Computed values

DFT (PBEsol) predicts that a neutral Ir-on-Cu antisite in MgIrCuAl (F-43m) (32-atom cell) has a density of states within about 0.4 eV of the Fermi energy of 0.374 states/eV per atom.

TASK predicts that CaNiRhSi<sub>2</sub> (I-4m2, no. 119) has a density of states within about 0.4 eV of the Fermi energy of 0.481 states/eV per atom.

HSE06+D3(BJ) gives Nb<sub>2</sub>PdSe<sub>6</sub> (C2/m, no. 12) a density of states within about 0.4 eV of the Fermi energy of 0.131 states/eV per atom.

DFT-LDA gives Co<sub>2</sub>InSc (P4/mmm, no. 123) a density of states within about 0.4 eV of the Fermi energy of 0.555 states/eV per atom.

AM05 gives Pd9GaSn2 (I4mm) a density of states within about 0.4 eV of the Fermi energy of 0.429 states/eV per atom.

HSE06 hybrid DFT gives a substitutional tantalum impurity at the cobalt site (Ta<sub>Co</sub>) in Heusler Co<sub>2</sub>MnSi (Fm-3m, no. 225) (1 out of 16) a density of states within about 0.4 eV of the Fermi energy of 0.241 states/eV per atom, a total spin magnetic moment of the cell of 42 μB and a highest spin magnetic moment among all atomic sites of 3.526 μB.

HSE06 hybrid DFT gives Bi substituting for Pd (site 3 of 4) in Pd20Te7 (R-3) (1 in 20) a density of states within about 0.4 eV of the Fermi energy of 0.344 states/eV per atom.

GFN1-xTB (tight binding) predicts that a neutral Si vacancy in Ge3Si (R-3) (64-atom cell) has a density of states within about 0.4 eV of the Fermi energy of 0.222 states/eV per atom.